{"formula": "O-transfer step from adsorbed CHCHO to the Ru(0001) surface, CHCHO* → C₂H₂* + O*", "xc": "optB88-vdW//rev-vdW-DF2", "remark": "not checked against measurements", "reaction energy relative to isolated adsorbed species, without coadsorbate interactions [eV]": -1.00}
{"formula": "acac* + HCOOH* → Hacac* + HCOO* on Mo(110)", "case": "Hacac: acetylacetone (enol), acac: acetylacetonate", "xc": "rev-vdW-DF2", "remark": "not checked against measurements", "reaction energy relative to isolated adsorbed species, without coadsorbate interactions [eV]": 0.10}